First-principles data

InGaAl4P2Bi4 (Cm) / DFT (PBEsol) / ΔHf -0.05 eV atom⁻¹
ordered Mg0.4Cd0.6Se0.4S0.6 (Cm, #8) / DFT (PBEsol) / ΔHf -0.90 eV atom⁻¹
TiNb2Co6Ga3 (Immm) / DFT (PBEsol) / ΔHf -0.42 eV atom⁻¹
SrAg2Zn (R-3m) / rev-vdW-DF2 / ΔHf -0.23 eV atom⁻¹